Computed values

Calculations on the gas-phase ion-pair formation e⁻ + RhCp(OH2) → Rh(OH2)⁺ + Cp⁻ + e⁻ with PBE0-D3(BJ)//ωB97X-D3(BJ) (remark: not checked against measurements; a structure keeps a stray imaginary mode) yield a 0 K thermochemical limit for the reaction of 7.89 eV.

With LC-ωPBE-D3(BJ)/SMD//B3LYP-D4, we obtain for the aqueous cleavage of the Ga-P bond of Ga(OH)2(H2O)-PH2 (a cluster model of GaP) by water (1 further explicit water, in pure water, hydrolysis) (remark: this method missed its lab check; the metal has fewer neighbors than in many solids, so may react far more easily than its film; the metal may hold too few waters; ωB97M-V's barriers on metals are below measured ones) a maximum Gibbs energy rise from the reactants or any minimum to a later transition state at 25 °C of 60.7 kJ/mol and a log10 of the per-bond transition state theory rate in s⁻¹ at 25 °C in pure H2O of 2.2.

Calculations on a surface Zn atom (bonded to 4 O, and to Cl of the adsorbate; 1.2 Å below the adsorbate-free surface's top heavy atom) beside reacted BCl3 (split into BCl (on O) and 2 × Cl (on Zn)) on hydroxylated wurtzite ZnO(0001), with 5.6 bridging OH per nm² (coverage 0.92 per nm²) with r²SCAN ΔSCF on r²SCAN+rVV10 geometries (remark: its lab check passed, but had no case like this; the slab has an unscreened polarization field; the slab's own field lowers the top's lines by roughly 0.2 eV against the substrate's; other products may be lower) yield a Zn 2p3/2 chemical shift referenced to the substrate's own Zn 2p3/2 line of 0.21 eV and an initial-state Zn 2p3/2 chemical shift referenced to the substrate signal of -0.06 eV.

Calculations on orthorhombic AlCu3 in Pmmn, #59 (stoichiometric composition, lattice parameter a smaller than b) with PBEsol + transition-state theory with r²SCAN vibrations (remark: the same calculation in r2SCAN missed its lab check on diffusion in compounds; leaves out a mechanism that could be faster; a lower path may exist) yield an activation energy for net-transport (non-tracer) diffusion of whole formula units along the c axis at 300 °C of 2.29 eV, a log10[D_f.u. (cm² s⁻¹)] for net mass transport, not tracer diffusion, at 100 °C, ∥ c of -31.9, a log10[D_f.u. (cm² s⁻¹)] for net mass transport, not tracer diffusion, at 300 °C, ∥ c of -21.0 and a log10[D_f.u. (cm² s⁻¹)] for net mass transport, not tracer diffusion, at 400 °C, ∥ c of -18.0.

With r²SCAN+rVV10, we obtain for one H2O molecule in amorphous SiOCN (hydrogen content 11 at.%, cell composition Si40O40N18C10H14) (at the limiting constriction of one cell, ringed by 8 Si, 1 C, 2 N and 5 O atoms, centre 2.09 Å from the nearest atom of the unperturbed matrix, nearest contact H–O at 1.72 Å, in the transition state) (remark: the glass is a bond-switching model; for the intact gas, which may also react with the glass) a highest harmonic frequency from the guest-only partial Hessian of 3760 cm-1, a harmonic vibrational frequency of the guest's 2nd highest mode with the glass atoms frozen of 3670 cm-1, a 3rd highest harmonic normal-mode frequency of the gas species with the glass network fixed of 1610 cm-1, a 4th highest guest harmonic frequency in the frozen-host approximation of 530 cm-1, a 5th highest guest harmonic frequency in the frozen-host approximation of 500 cm-1 and a 6th highest guest harmonic frequency in the frozen-host approximation of 380 cm-1.

With HSE06 on r²SCAN+rVV10 geometries, we obtain for tetragonal (P42/nmc) ZrO2 with Mn on 3.12% of the cation sites and compensating vacancies on 1.56% of the O sites (stress-free, one quasi-random Zr31MnO63 cell) (remark: the same calculation in r2SCAN+rVV10 missed its lab check) a ΔE vs. Pca2_1 of 22.3 meV per formula unit.

Calculations on F diffusing along a symmetric Σ5 (310)[001] tilt boundary in BCC molybdenum with DFT (PBEsol) (remark: the same calculation in r2SCAN missed its lab check) yield a diffusion barrier of interstitial F along [001] of 0.76 eV and a diffusion barrier of interstitial F along [1-30] of 0.76 eV.

Calculations on the gas-phase dissociation MoCpF → MoCp + F with PBE0-D3(BJ)//ωB97X-D3(BJ) (remark: not checked against measurements) yield a D_0 of 6.38 eV.

Calculations on an Al_Zr + V_O complex at the (010)-plane 180° domain wall in Pca2₁ orthorhombic ZrO2 (tetragonal mode preserved across the wall, polar layers in registry, charge state +1, defect pair at (0, 0, 0) and (-0.25, -0.25, 0.25) in the nonpolar parent cell, 3-fold coordinated O site, one pair per 54 Å² of wall, wall motion with O remaining inside its cation tetrahedron) with r²SCAN on r²SCAN+rVV10 geometries (remark: not checked against measurements) yield an intrinsic domain-wall motion barrier (no defect) for the same wall area of 0.056 eV.

With DFT (r2SCAN), we obtain for H_i in a-In-Zn-O (In:Zn = 1:3) (q = -1, hydroxyl site: O coordinated by Zn (1.97 Å), Zn (2.00 Å), Zn (2.02 Å), next O 1.59 Å away from H) (remark: a learned potential made the glass; this method's wavenumbers just missed their lab check) a harmonic ν(O-H) of 2946 cm-1, a length of the O–H bond of 1.000 Å and a Bader charge on H of 0.61 e.

With DFT (r2SCAN), we obtain for Sn on Ga's site next to a vacancy of Ga in zinc-blende GaAs in F-43m (charge -2) (remark: such values missed their lab check, which had only other elements; one k-point can split like atoms by about 0.3 eV) a mean initial-state Ga 2p binding energy shift of 2 atoms at 3.4 Å from the defect centre, relative to the pristine crystal of -0.51 eV, an initial-state ΔBE(Ga 2p) vs. defect-free crystal (single atom at r = 3.5 Å from defect center) of -0.56 eV, a mean initial-state Ga 2p binding energy shift of 2 atoms at 4.4 Å from the defect centre, relative to the pristine crystal of -0.61 eV, a mean initial-state Ga 2p binding energy shift of 4 atoms at 5.2 Å from the defect centre, relative to the pristine crystal of -0.61 eV and an initial-state ΔBE(Ga 2p) vs. defect-free crystal (single atom at r = 5.8 Å from defect center) of -0.58 eV.

With HSE06 on r²SCAN geometries, we obtain for a Zn atom (neighbours O at 1.84, 1.88 and 1.90 Å; nearest metal Zn at 3.02 Å; 2.11 Å from the defect) at an O vacancy (charge +2; the missing O was bonded to 2 Ga and 1 Zn; nearest metals Zn at 2.1 Å, Ga at 2.7 Å, Ga at 2.9 Å, Ga at 3.3 Å and Ga at 3.3 Å) in amorphous 1:2:1 indium-gallium-zinc oxide (remark: such values missed their lab check; a learned potential made the glass; includes a lasting rearrangement of the glass) an electric quadrupole interaction constant C_Q(⁶⁷Zn) of 56.6 MHz and an asymmetry η_Q of the quadrupole coupling tensor of 0.28.

Calculations on a phosphorus-on-silicon substitution complexed with the carbon self-interstitial in 4H-silicon carbide in P63mc, #186 (4H polytype, charge state +1, point group Cs) with RPBE at r²SCAN's lattice (remark: the ground state's spin is unsure) yield a bond length r(C–C) in the defect center of 1.365 Å and a shortest P–C bond length at the defect of 1.708 Å.

With ωB97M-V//ωB97X-D3(BJ), we obtain for the reactant complex of the gas-phase oxidative addition Rh(C2H4)(acac) + SiH2Cl2 → RhH(SiHCl2)(C2H4)(acac) (singlet; acac: acetylacetonate) (remark: not checked against measurements) a ΔH(298 K) relative to separated reactants of -80.2 kJ/mol.

With DFT (r2SCAN), we obtain for an unsupported 2.99-nm-thick nanosheet with (0001) faces, made of hexagonal ruthenium in P63/mmc, #194 (14 atomic layers thick, top surface covered by an ordered nitrogen overlayer at 7.9 atoms nm⁻², T = 300 K, current ∥ [1-100]) (remark: not checked against measurements) a ballistic conductance per unit width at E − E_F = -0.2 eV of 49.5 G₀/nm, a ballistic conductance per unit width at E − E_F = -0.1 eV of 50.8 G₀/nm, a ballistic conductance per unit width at E − E_F = +0.1 eV of 51.4 G₀/nm and a ballistic conductance per unit width at E − E_F = +0.2 eV of 52.6 G₀/nm.

With LAK + Boltzmann transport with a constant mean free path, we obtain for orthorhombic NiNbTe5 in Cmcm, #63 (crystal structure from r²SCAN, cell edges a, b, c in order of increasing length) (remark: not checked against measurements; without dispersion, so weakly bound layers or chains may lie too far apart) a three-axis average of the transverse orbital MR at a field-mean free path product of 100 T nm of 2.8 %, a three-axis average of the transverse orbital MR at a field-mean free path product of 1000 T nm of 68 %, a longitudinal orbital magnetoresistance Δρ/ρ at Bℓ = 100 T nm, averaged over three axes of 0.94 % and a longitudinal orbital magnetoresistance Δρ/ρ at Bℓ = 1000 T nm, averaged over three axes of 12 %.

Calculations on SnO2 (P42/mnm) doped on the Sn site at an atomic ratio Ti/(Ti+Sn) of 6.25% (1.7×10²¹ cm⁻³) (non-SOC calculation, ordered array of neutral impurities, host at its undoped r2SCAN lattice constants) with TASK on r²SCAN geometries (remark: not checked against measurements) yield an impurity potential seen by electrons 1.90 eV from E_C at a crystal momentum transfer of 0.82 Å⁻¹ (rms matrix element × V_cell) of 70 eV Å³.

With DFT (r2SCAN), we obtain for interstitial H in amorphous Ga-Zn oxide (Ga:Zn = 5:1) (charge +1, as a hydroxyl whose O is bonded to Ga at 1.85 Å, Zn at 2.01 Å, with the next O 2.33 Å from H) (remark: a learned potential made the glass; this method's wavenumbers just missed their lab check) a harmonic ν(O-H) of 3717 cm-1, a length of the O–H bond of 0.966 Å and a Bader charge on H of 0.61 e.

Calculations on the reaction [C5H7O2]* + HfCp2Me2 → Me* + [C5H7O2]Hf(C5H5)2Me (HfCp2Me2 = bis(cyclopentadienyl)dimethylhafnium) at a full inhibitor layer of acetylacetone (enol) (bound by Hacac + NH2* → C5H7O2* + NH3; 3.4 per nm²), less one molecule per cell, on a-Si3N4 with an areal density of 4.3 per nm² for NH2 and 4.3 per nm² for NH (A = 1.16 nm², P = 10 Pa) with transition-state theory on ωB97M-V//r²SCAN+rVV10 (remark: not checked against measurements; from a constrained structure, not a true saddle; its edge-sharing tetrahedra may be unusually reactive; one patch of a glass that a learned potential made; the final products' energy is unknown; the slab has a lower form; with estimated vibrations) yield a base-10 logarithm of the per-site net rate in s⁻¹ at 150 °C, assuming no competing reactions of -47.7, a base-10 logarithm of the per-site net rate in s⁻¹ at 250 °C, assuming no competing reactions of -39.2 and a base-10 logarithm of the per-site net rate in s⁻¹ at 350 °C, assuming no competing reactions of -33.3.

Calculations on gaseous InMe2(NSi2H6) (name: (disilylamido)dimethylindium) with ωB97M-V//ωB97X-D3(BJ) yield a cation energy change on optimisation from the neutral molecule's geometry of -0.73 eV.

Calculations on CH3NCH2 adsorbed on Ni/Si-terminated NiSi(010) (axes b < a < c) with RPBE//rev-vdW-DF2 (remark: the same calculation in rev-vdW-DF2 missed its lab check on binding energies) yield an adsorption Gibbs free energy ΔG_ads(T, p) at T = 200 °C and p = 10 Pa, harmonic approximation of -0.10 eV, an adsorption Gibbs free energy ΔG_ads(T, p) at T = 300 °C and p = 10 Pa, harmonic approximation of 0.18 eV and an adsorption Gibbs free energy ΔG_ads(T, p) at T = 400 °C and p = 10 Pa, harmonic approximation of 0.46 eV.

With r²SCAN+rVV10, we obtain for S adatom (on Se face) on free-standing Janus 2H-MoSSe monolayer an equilibrium charge state at midgap of 0.00 e.

With ωB97M-V//ωB97X-D3(BJ), we obtain for the reaction IrBr⁺(g) → Ir(g) + Br⁺(g) (remark: not checked against measurements; includes a large, rough spin-orbit shift) a dissociation energy at 0 K of 5.86 eV.

Calculations on the etch step CCl4(g) → CCl3 (on 2 Pd) + Cl (on 3 Pd), where the CCl3 is held only through its Cl, with no bond from its C to the surface (CCl4 breaking its C-Cl bond) on clean Pd(111) slab (1.05 nm² surface cell) with rev-vdW-DF2//r²SCAN+rVV10 (remark: not checked against measurements; a barrierless path may exist; its electronic state is in doubt) yield an activation barrier relative to the adsorbed state of 0.10 eV, a transition-state energy relative to the separated reactants of -0.62 eV and an overall activation barrier (maximum energy increase from any state to a subsequent one) of 0.10 eV.

With DFT (r2SCAN), we obtain for tetragonal (P42/nmc) ZrO2 with Ni on 9.38% of the cation sites and compensating vacancies on 4.69% of the O sites (stress-free, one quasi-random Zr29Ni3O61 cell) (remark: the same calculation in r2SCAN+rVV10 missed its lab check) a ΔE vs. Pca2_1 of -31.5 meV per formula unit.

With r²SCAN+rVV10, we obtain for the reaction C5H7O2* + H2 → Hacac + H* at a full inhibitor layer of acetylacetone (enol) (bound by Hacac + OH* → C5H7O2* + H2O; 3.6 per nm²) on amorphous Al2O3 surface bearing 7.2 OH groups per nm² (1.11 nm² supercell) (remark: one patch of a glass that a learned potential made; the slab has a lower form) a zero-point energy correction to the transition-state energy relative to the separated reactants of 0.21 eV.

Calculations on an In atom (with a share of the trapped electrons; neighbours O at 2.13, 2.16, 2.16, 2.29 and 2.30 Å; nearest metal Zn at 2.89 Å; 2.92 Å from the defect) at an O vacancy holding one H (charge -1; as H on metal; the missing O was bonded to 2 In and 2 Ga; nearest metals In at 2.0 Å, In at 2.3 Å, Ga at 2.3 Å, Ga at 2.3 Å and In at 2.9 Å) in amorphous 3:2:1 indium-gallium-zinc oxide with HSE06 on r²SCAN geometries (remark: such values missed their lab check, which had only other elements; a learned potential made the glass; it may ionize in a larger cell; metals trap two of the electrons, and in HSE06 such forms are almost never as stable as charge +1; the sign means little, as η is near 1) yield a ¹¹⁵In nuclear quadrupole coupling constant (C_Q) of -132 MHz and an asymmetry η_Q of the quadrupole coupling tensor of 0.93.

Calculations on an O atom (neighbours Ga at 1.85 Å (which has 3 O), Zn at 2.13 Å (5 O), Zn at 2.14 Å (5 O), In at 2.26 Å (5 O); 2.87 Å from the defect) at an O vacancy (charge +1; the missing O was bonded to 2 In, 1 Ga and 1 Zn; nearest metals Ga at 1.8 Å, Zn at 1.9 Å, In at 2.7 Å, In at 2.7 Å and Zn at 3.3 Å) in amorphous 2:1:2 indium-gallium-zinc oxide with LAK on r²SCAN geometries (remark: a learned potential made the glass; this form is never the stable one in HSE06) yield a s contribution to the local spin moment in the PAW sphere of 0.004 electrons and a l = 1 projected spin population in the atom's PAW augmentation sphere of 0.048 electrons.

Calculations on the aqueous half-reaction [Cu(C3H2O4)(H2O)3] + e⁻ ⇌ [Cu(C3H2O4)(H2O)2]⁻ + H2O (ligand, in any protonation state: malonate) with LC-ωPBE-D3(BJ)/SMD//B3LYP-D4 with no outer waters and a literature proton hydration energy (remark: the same calculation in ωB97M-V/SMD missed its lab check; the method's mean absolute error on like measurements is 0.44 V) yield an E⁰ vs. standard hydrogen electrode of 0.04 V.

With r²SCAN-D4//ωB97X-D3(BJ), we obtain for the NH3⁺ + Cu⁻ ion-pair channel in gas-phase electron–Cu(NH3) collisions (remark: not checked against measurements) a 0 K thermochemical limit for the reaction of 9.41 eV.

Calculations on the reaction O-H* + HfCp(OMe)3 → O-Hf(C5H5)(OMe)2* + MeOH (HfCp(OMe)3 = (cyclopentadienyl)trimethoxohafnium) on amorphous Ta2O5 with 4.7 OH per nm² (1.27 nm² cell, gas at 10 Pa) with transition-state theory on optB88-vdW//r²SCAN+rVV10 (remark: not checked against measurements; one patch of a glass that a learned potential made; the slab has a lower form; with estimated vibrations) yield an Arrhenius activation energy of the gaseous product's desorption step, 250 °C of 0.95 eV and a log10 of the first-order rate constant for desorption of the gaseous product in s⁻¹ at 250 °C of 10.5.

With LAK on r²SCAN geometries, we obtain for an O atom (bonded to 2 In and 1 Ga; 2.47 Å from the defect) at interstitial H (charge -1; as a hydroxyl; nearest metals Ga at 2.7 Å, In at 2.7 Å, In at 2.8 Å, In at 2.9 Å and In at 3.1 Å) in amorphous 2:2:1 indium-gallium-zinc oxide (remark: such values missed their lab check; a learned potential made the glass; metals trap two of the electrons, and in HSE06 such forms are almost never as stable as charge +1) a ¹⁷O quadrupolar coupling constant C_Q of 5.05 MHz.